crystal; symmetry; method; remark; ΔH_mix relative to Sr2SnO2S2 (C2/m) and Sr2SnO2Se2 (C2/m) [meV/atom]
Sr2SnO2SeS; Cm; hybrid DFT (HSE06); doubtful: it includes the strain energy of another functional's geometry; 3.875